Simulation summary

We ran DFT-r2SCAN on the (100) TaPd3 surface in Pmmn (9.1 Å film) and found that its mean distance to the nearest neighbour is 2.654 Å, its distance between the film's outermost nuclei is 6.944 Å and its shortest distance between two atoms is 2.578 Å.
We ran DFT-PBEsol on a neutral Ta vacancy in TaC in I4/mmm (under -1.6% of biaxial strain in the (001) plane, 32-atom cell) and found that its mean outward shift of the defect site's first shell of neighbours is 0.003 Å and its largest shift of a host atom is 0.061 Å.